1. CoNiAlAs (Pmc21): LDA N(E) within ~0.2 eV of EF 0.317 states/eV per atom
2. ZrTiGe2Si2 (C2), (100) surface, 6.6 Å film: PBEsol N(E) within ~0.2 eV of EF 0.576 states/eV per atom
3. tetragonal Bi2 Cu1(101) (I4/mcm), 6.6 Å thick layer: PBE (remark: doubtful) N(E) within ~0.2 eV of EF 0.337 states/eV per atom
4. bcc Ta(110), 11.6 Å thick layer: PBEsol N(E) within ~0.2 eV of EF 1.333 states/eV per atom